Computed values

Compound  System  Method  Remark  Result
the gas-phase ligand exchange Mo(CH3)2Cl2 + Al(CH3)3 → Mo(CH3)3Cl + Al(CH3)2Cl  -  ωB97X-D3(BJ)  -  entropy of reaction at 298 K and 1 bar 2.8 J/(mol K); zero-point energy difference (products minus reactants) -0.2 kJ/mol
vapor-phase conversion of SnCl2 and GeH4 into SnHCl and GeH3Cl by exchange of ligands  -  ωB97X-D3(BJ)  -  entropy of reaction at 298 K and 1 bar 15.4 J/(mol K); zero-point energy difference (products minus reactants) -2.1 kJ/mol
Ta(CH3O)2(NH2)3 + NH3 → Ta(CH3O)(NH2)4 + CH3OH (gas-phase protonolysis)  -  ωB97X-D3(BJ)  -  entropy of reaction at 298 K and 1 bar 18.2 J/(mol K); zero-point energy difference (products minus reactants) 1.1 kJ/mol
the gas-phase ligand exchange Hf(CH3)2Cl2 + Al(CH3)3 → Hf(CH3)3Cl + Al(CH3)2Cl  -  ωB97X-D3(BJ)  -  entropy of reaction at 298 K and 1 bar 18.7 J/(mol K); zero-point energy difference (products minus reactants) -3.1 kJ/mol
the gas-phase reaction Al(CH3CH(CH3)O)(CH3)2 + SiH3OH → Al(OSiH3)(CH3)2 + CH3CH(CH3)OH  second reactant: a molecular model of a lone silanol, in its smallest model; surface modeled: silica  ωB97X-D3(BJ)  -  entropy of reaction at 298 K and 1 bar 9.8 J/(mol K)
gas-phase ligand exchange NiH(tmeda)Cl + SiH4 → NiH2(tmeda) + SiH3Cl  tmeda: tetramethylethylenediamine  ωB97X-D3(BJ)  a ground state's spin is unsure  entropy of reaction at 298 K and 1 bar -5.9 J/(mol K); zero-point energy difference (products minus reactants) 4.6 kJ/mol
the gas-phase protolysis RhH(PF3)4 + HCl → RhCl(PF3)4 + H2  -  ωB97X-D3(BJ)  -  entropy of reaction at 298 K and 1 bar -31.3 J/(mol K); zero-point energy difference (products minus reactants) -7.6 kJ/mol
Mo(CH3O)Cl3 + CH3OH → Mo(CH3O)2Cl2 + HCl (gas-phase protonolysis)  -  ωB97X-D3(BJ)  -  entropy of reaction at 298 K and 1 bar -22.5 J/(mol K); zero-point energy difference (products minus reactants) -9.8 kJ/mol
gas-phase reaction Cu(P(CH3)3)Cp → CuCp + P(CH3)3  -  PBE0-D3(BJ)  not checked against measurements  reaction entropy at 298 K and 1 bar 144 J/(mol K)
gas-phase ligand exchange Ru(acac)2(CO)2 + Al(CH3)2Cl → Ru(acac)Cl(CO)2 + Al(acac)(CH3)2  acac: acetylacetonate  ωB97X-D3(BJ)  -  entropy of reaction at 298 K and 1 bar 14.6 J/(mol K); zero-point energy difference (products minus reactants) -0.8 kJ/mol
the gas-phase ligand exchange CrO2Cl2 + SiH3N(CH3)2 → CrO2(N(CH3)2)Cl + SiH3Cl  -  ωB97X-D3(BJ)  -  entropy of reaction at 298 K and 1 bar -9.4 J/(mol K); zero-point energy difference (products minus reactants) 0.0 kJ/mol
gas-phase reaction of TaI5 with HN(CH3)2 to form Ta(N(CH3)2)I4 by proton transfer and HI elimination  -  ωB97X-D3(BJ)  -  entropy of reaction at 298 K and 1 bar -6.2 J/(mol K); zero-point energy difference (products minus reactants) -14.2 kJ/mol
gas-phase reaction Ru(cymene) + C6H5OH → RuH(OC6H5)(cymene)  second reactant: a molecular model of a phenolic hydroxyl; surface modeled: an oxidised carbon mask, or a resist; cymene: p-cymene  ωB97X-D3(BJ) (ωB97X-V for some structures)  the new group bends back onto the metal, which a surface may not allow  entropy of reaction at 298 K and 1 bar -219.3 J/(mol K); zero-point energy difference (products minus reactants) 3.1 kJ/mol
gas-phase abstraction pathway from Ti(CH3)Cl3 + Cl to Ti(CH2)Cl3 + HCl  -  ωB97X-D3(BJ)  -  entropy of reaction at 298 K and 1 bar 48.4 J/(mol K); zero-point energy difference (products minus reactants) -16.4 kJ/mol
gas-phase reaction of TiCl4 with CH3CH(CH3)OH to form Ti(CH3CH(CH3)O)Cl3 by proton transfer and HCl elimination  -  ωB97X-D3(BJ)  -  entropy of reaction at 298 K and 1 bar -7.7 J/(mol K)
gas-phase ligand exchange SiH(N(CH3)2)3 + AlCl3 → SiCl(N(CH3)2)3 + AlHCl2  -  ωB97X-D3(BJ)  -  entropy of reaction at 298 K and 1 bar 12.0 J/(mol K); zero-point energy difference (products minus reactants) -2.7 kJ/mol
gas-phase F/N(CH3)2 exchange between GaF3 and Al(N(CH3)2)3 yielding Ga(N(CH3)2)F2 and Al(N(CH3)2)2F  -  ωB97X-D3(BJ)  -  entropy of reaction at 298 K and 1 bar 28.7 J/(mol K); zero-point energy difference (products minus reactants) 1.3 kJ/mol
In(OH)F2 + H2O → In(OH)2F + HF (gas-phase protonolysis)  -  ωB97X-D3(BJ)  -  entropy of reaction at 298 K and 1 bar -14.2 J/(mol K); zero-point energy difference (products minus reactants) -1.3 kJ/mol
the gas-phase abstraction Pt(CH3)3Cp + OH → Pt(CH2)(CH3)2Cp + H2O  -  ωB97X-D3(BJ)  -  entropy of reaction at 298 K and 1 bar 12.4 J/(mol K)
gas-phase abstraction Rh(EtCp)(chd) + OH → Rh(cyclo[C(CH2CH2)CHCHCHCH])(chd) + H2O  chd: 1,3-cyclohexadiene  ωB97X-D3(BJ)  -  entropy of reaction at 298 K and 1 bar 12.9 J/(mol K); zero-point energy difference (products minus reactants) -6.3 kJ/mol
the gas-phase protolysis BBr2Cl + HCl → BBrCl2 + HBr  -  ωB97X-D3(BJ)  -  entropy of reaction at 298 K and 1 bar 0.4 J/(mol K); zero-point energy difference (products minus reactants) -0.3 kJ/mol
the gas-phase reaction ZrCpF3 → ZrCpF2 + F  -  PBE0-D3(BJ)  not checked against measurements  reaction entropy at 298 K and 1 bar 138 J/(mol K)
vapor-phase conversion of SiHCl3 and Ga(CH3)3 into SiCl3CH3 and GaH(CH3)2 by exchange of ligands  -  ωB97X-D3(BJ)  -  entropy of reaction at 298 K and 1 bar -4.3 J/(mol K); zero-point energy difference (products minus reactants) -1.3 kJ/mol
vapor-phase oxidative addition (OA) step Rh(CH2CHCH2)(CO)2 + PH3 → RhH(CH2CHCH2)(PH2)(CO)2  -  ωB97X-D3(BJ)  a species has a lower, rearranged form  entropy of reaction at 298 K and 1 bar -151.1 J/(mol K); zero-point energy difference (products minus reactants) 9.3 kJ/mol
gas-phase reaction HfCp2Cl2 + HOSiH2OSiH2OH → Hf(OSiH2OSiH2OH)CpCl2 + CpH  second reactant: a molecular model of a pair of neighbouring silanols; surface modeled: silica  ωB97X-D3(BJ)  the new group bends back onto the metal, which a surface may not allow  entropy of reaction at 298 K and 1 bar -16.1 J/(mol K); zero-point energy difference (products minus reactants) -3.1 kJ/mol
gas-phase protolysis Ta((CH3)3CN)(N(CH3)2)3 + (CH3)3CNH2 → Ta((CH3)3CNH)((CH3)3CN)(N(CH3)2)2 + HN(CH3)2  -  ωB97X-D3(BJ)  -  entropy of reaction at 298 K and 1 bar -1.7 J/(mol K); zero-point energy difference (products minus reactants) -0.5 kJ/mol
gas-phase reaction Rh2Cl2(PF3)4 → 2 RhCl(PF3)2  -  PBE0-D3(BJ)  not checked against measurements  reaction entropy at 298 K and 1 bar 215 J/(mol K)
gas-phase reaction Si(OCH3)3(CH2CH2CH3) + Si(OH)(OSiH3)3 → Si(OH)(OCH3)2(CH2CH2CH3) + Si(OCH3)(OSiH3)3  second reactant: a molecular model of a lone silanol; surface modeled: silica  ωB97X-D3(BJ)  -  entropy of reaction at 298 K and 1 bar 7.1 J/(mol K); zero-point energy difference (products minus reactants) -1.3 kJ/mol
the gas-phase abstraction ScCp2Cl + SiCl3 → ScCp2 + SiCl4  -  ωB97X-D3(BJ)  -  entropy of reaction at 298 K and 1 bar -18.2 J/(mol K); zero-point energy difference (products minus reactants) -5.4 kJ/mol
the gas-phase ligand exchange Co(CH2CHCH2)(CO)3 + SiH(CH3)3 → CoH(CO)3 + Si(CH2CHCH2)(CH3)3  -  ωB97X-D3(BJ)  -  entropy of reaction at 298 K and 1 bar 37.5 J/(mol K); zero-point energy difference (products minus reactants) -7.5 kJ/mol
gas-phase silylation Mo((CH3)3CN)2Cl2 + SiH4 → Mo((CH3)3CN)2(SiH3)Cl + HCl  -  ωB97X-D3(BJ)  -  entropy of reaction at 298 K and 1 bar 9.5 J/(mol K); zero-point energy difference (products minus reactants) -2.1 kJ/mol